First-principles data

[phonons alone in r2SCAN, at 300 K] Zr3N (P6_322), spin-orbit: if heavy: phonon-limited resistivity at 300 K = 56.20 μΩ cm, mean free path of electrons at 300 K in r2SCAN, with any correction for spin-orbit coupling = 7.0 nm
[phonons alone in r2SCAN, at 300 K] Zr4Zn2O (P4/mmm), spin-orbit: if heavy: phonon-limited resistivity at 300 K = 51.32 μΩ cm, mean free path of electrons at 300 K in r2SCAN, with any correction for spin-orbit coupling = 4.0 nm
[the Boltzmann equation for a metal (on r2SCAN's electron-phonon coupling, with PBEsol's spin-orbit correction)] Sc2SbS (P6_3/mmc), spin-orbit: if heavy: phonon-limited resistivity at 300 K = 42.39 μΩ cm, phonon-limited resistivity at 300 K along the best direction in r2SCAN, with any correction for spin-orbit coupling = 30.45 μΩ cm, ratio of the highest to the lowest resistivity by direction in r2SCAN, with any correction for spin-orbit coupling = 6.45, mean free path of electrons at 300 K in r2SCAN, with any correction for spin-orbit coupling = 4.3 nm, Drude lifetime of the electrons at 300 K in r2SCAN, with any correction for spin-orbit coupling = 10.2 fs, resistivity at 300 K of a square wire 8 nm wide in r2SCAN, with any correction for spin-orbit coupling = 41.4 μΩ cm
[phonons alone in r2SCAN, at 300 K] Ga3Zn2Nd2 (Cmcm), spin-orbit: if heavy: phonon-limited resistivity at 300 K = 36.08 μΩ cm, mean free path of electrons at 300 K in r2SCAN, with any correction for spin-orbit coupling = 4.5 nm
[phonons alone in r2SCAN, at 300 K] TiGeSi (Cmcm), spin-orbit: if heavy: phonon-limited resistivity at 300 K = 22.91 μΩ cm, mean free path of electrons at 300 K in r2SCAN, with any correction for spin-orbit coupling = 10.3 nm
[the Boltzmann equation for a metal (on r2SCAN's electron-phonon coupling, with PBEsol's spin-orbit correction)] RhHfLa (I4/mmm), spin-orbit: if heavy: phonon-limited resistivity at 300 K = 50.82 μΩ cm, phonon-limited resistivity at 300 K along the best direction in r2SCAN, with any correction for spin-orbit coupling = 41.44 μΩ cm, ratio of the highest to the lowest resistivity by direction in r2SCAN, with any correction for spin-orbit coupling = 2.24, mean free path of electrons at 300 K in r2SCAN, with any correction for spin-orbit coupling = 3.7 nm, Drude lifetime of the electrons at 300 K in r2SCAN, with any correction for spin-orbit coupling = 8.0 fs, resistivity at 300 K of a square wire 8 nm wide in r2SCAN, with any correction for spin-orbit coupling = 57.7 μΩ cm
[phonons alone in PBEsol, with the spins held in order, at 300 K] Ni4Fe (I4/m): phonon-limited resistivity at 300 K = 2.26 μΩ cm, phonon-limited mean free path of electrons at 300 K = 67.1 nm [experimental value: Ni4Fe (Fm-3m): resistivity = 16 μΩ cm]
[phonons alone in r2SCAN, at 300 K] GaPdCa (Pnma), spin-orbit: if heavy: phonon-limited resistivity at 300 K = 30.28 μΩ cm, mean free path of electrons at 300 K in r2SCAN, with any correction for spin-orbit coupling = 5.8 nm
[phonons alone in PBEsol, with the spins held in order, at 300 K] Al2CoFe4 (I4/mmm): phonon-limited resistivity at 300 K = 32.13 μΩ cm, phonon-limited mean free path of electrons at 300 K = 6.0 nm
[phonons alone in r2SCAN, at 300 K] Al7ZnSr2 (P4mm), spin-orbit: if heavy: phonon-limited resistivity at 300 K = 16.60 μΩ cm, mean free path of electrons at 300 K in r2SCAN, with any correction for spin-orbit coupling = 16.0 nm
[the Boltzmann equation for a metal (on r2SCAN's electron-phonon coupling, with PBEsol's spin-orbit correction)] PtZr2Si2 (C2/m), spin-orbit: if heavy: phonon-limited resistivity at 300 K = 75.13 μΩ cm, phonon-limited resistivity at 300 K along the best direction in r2SCAN, with any correction for spin-orbit coupling = 61.40 μΩ cm, ratio of the highest to the lowest resistivity by direction in r2SCAN, with any correction for spin-orbit coupling = 1.42, mean free path of electrons at 300 K in r2SCAN, with any correction for spin-orbit coupling = 3.5 nm, Drude lifetime of the electrons at 300 K in r2SCAN, with any correction for spin-orbit coupling = 8.6 fs, resistivity at 300 K of a square wire 8 nm wide in r2SCAN, with any correction for spin-orbit coupling = 92.2 μΩ cm
[phonons alone in r2SCAN, at 300 K] Na2CdIn (F-43m), spin-orbit: if heavy: phonon-limited resistivity at 300 K = 16.41 μΩ cm, mean free path of electrons at 300 K in r2SCAN, with any correction for spin-orbit coupling = 10.1 nm
[the Boltzmann equation for a metal (on r2SCAN's electron-phonon coupling, with PBEsol's spin-orbit correction)] Sc3Te2Se2 (C2/m), spin-orbit: if heavy: phonon-limited resistivity at 300 K = 82.60 μΩ cm, phonon-limited resistivity at 300 K along the best direction in r2SCAN, with any correction for spin-orbit coupling = 57.17 μΩ cm, ratio of the highest to the lowest resistivity by direction in r2SCAN, with any correction for spin-orbit coupling = 4.78, mean free path of electrons at 300 K in r2SCAN, with any correction for spin-orbit coupling = 5.3 nm, Drude lifetime of the electrons at 300 K in r2SCAN, with any correction for spin-orbit coupling = 15.5 fs, resistivity at 300 K of a square wire 8 nm wide in r2SCAN, with any correction for spin-orbit coupling = 75.3 μΩ cm
[phonons alone in r2SCAN, at 300 K] ZrScN2 (R-3m), spin-orbit: if heavy: phonon-limited resistivity at 300 K = 13.47 μΩ cm, mean free path of electrons at 300 K in r2SCAN, with any correction for spin-orbit coupling = 8.0 nm
[the Boltzmann equation for a metal (on r2SCAN's electron-phonon coupling, with PBEsol's spin-orbit correction)] AuInAl (F-43m), spin-orbit: if heavy: phonon-limited resistivity at 300 K = 7.75 μΩ cm, phonon-limited resistivity at 300 K along the best direction in r2SCAN, with any correction for spin-orbit coupling = 7.75 μΩ cm, ratio of the highest to the lowest resistivity by direction in r2SCAN, with any correction for spin-orbit coupling = 1.00, mean free path of electrons at 300 K in r2SCAN, with any correction for spin-orbit coupling = 15.8 nm, Drude lifetime of the electrons at 300 K in r2SCAN, with any correction for spin-orbit coupling = 11.9 fs, resistivity at 300 K of a square wire 8 nm wide in r2SCAN, with any correction for spin-orbit coupling = 18.8 μΩ cm
[phonons alone in PBEsol, with the spins held in order, at 300 K] AlCo3Mn2 (Cmmm): phonon-limited resistivity at 300 K = 12.64 μΩ cm
[phonons alone in r2SCAN, at 300 K] Ti2ScN3 (C2/m), spin-orbit: if heavy: phonon-limited resistivity at 300 K = 23.54 μΩ cm, mean free path of electrons at 300 K in r2SCAN, with any correction for spin-orbit coupling = 4.5 nm
[phonons alone in r2SCAN, at 300 K] VTi3C3N (R3m), spin-orbit: if heavy: phonon-limited resistivity at 300 K = 34.13 μΩ cm, mean free path of electrons at 300 K in r2SCAN, with any correction for spin-orbit coupling = 4.3 nm
[phonons alone in r2SCAN, at 300 K] Ti5Ge2C3 (R-3m), spin-orbit: if heavy: phonon-limited resistivity at 300 K = 17.70 μΩ cm, mean free path of electrons at 300 K = 10.5 nm
[phonons alone in r2SCAN, at 300 K] Sr4Zn3Ge (C2/m), spin-orbit: if heavy: phonon-limited resistivity at 300 K = 60.60 μΩ cm, mean free path of electrons at 300 K in r2SCAN, with any correction for spin-orbit coupling = 5.6 nm
[phonons alone in r2SCAN, at 300 K] Sc2AsSe (R-3m), spin-orbit: if heavy: phonon-limited resistivity at 300 K = 18.94 μΩ cm, mean free path of electrons at 300 K in r2SCAN, with any correction for spin-orbit coupling = 8.2 nm
[phonons alone in r2SCAN, at 300 K] Ti3InN2 (P6_3/mmc), spin-orbit: if heavy: phonon-limited resistivity at 300 K = 77.07 μΩ cm, mean free path of electrons at 300 K in r2SCAN, with any correction for spin-orbit coupling = 2.6 nm
[phonons alone in PBEsol, with the spins held in order, at 300 K] Co7ZnN2 (Fm-3m): phonon-limited resistivity at 300 K = 36.68 μΩ cm, phonon-limited mean free path of electrons at 300 K = 6.3 nm
[phonons alone in r2SCAN, at 300 K] CuBa2GeSi2 (Pmm2), spin-orbit: if heavy: phonon-limited resistivity at 300 K = 81.89 μΩ cm, mean free path of electrons at 300 K = 4.0 nm
[phonons alone in r2SCAN, at 300 K] AlSc3B4 (P-6m2), spin-orbit: if heavy: phonon-limited resistivity at 300 K = 23.11 μΩ cm, mean free path of electrons at 300 K in r2SCAN, with any correction for spin-orbit coupling = 5.6 nm